gas-phase ligand-exchange reaction NbH2F3 + SiH4 → NbH3F2 + SiH3F by PBE0-D3(BJ)//ωB97X-D3(BJ) (remark: not checked against measurements) => enthalpic barrier at 298 K from infinitely separated reactants along the singlet reaction path 33.3 kJ mol⁻¹
gas-phase protolysis Nb((CH3)3CN)(N(CH3)2)3 + (CH3)2NNH2 → Nb(CH3N(CH3)NH)((CH3)3CN)(N(CH3)2)2 + HN(CH3)2 by ωB97M-V//ωB97X-D3(BJ) (remark: this method missed its lab check on activation energies) => enthalpic barrier at 298 K from infinitely separated reactants along the singlet reaction path 14.7 kJ mol⁻¹
the gas-phase reaction Hf(CH3)2Cp2 + Si(OH)3(Si(OH)3) → Hf(Si(OH)3)(CH3)2Cp + Si(OH)3(cyclo[CHCHCHCHCH]), second reactant: a molecular model of an oxygen vacancy, which is an Si-Si bond; surface modeled: silica by r2SCAN-D4//ωB97X-D3(BJ) (remark: not checked against measurements; the saddle lies below the separated products; another of the model's groups binds in the highest saddle, which may lie too low; part of the path wasn't followed, so the barrier may be higher; a far lower saddle may exist) => enthalpic barrier at 298 K from infinitely separated reactants along the singlet reaction path 115.4 kJ mol⁻¹
gas-phase abstraction ScCp2Cl + SiH3 → ScCp2 + SiH3Cl by PW6B95-D3(BJ)//ωB97X-D3(BJ) (remark: the same calculation in ωB97M-V missed its lab check on activation energies; the saddle lies below the separated products) => activation enthalpy ΔH‡ at 298 K for the doublet pathway from isolated reactants -37.1 kJ mol⁻¹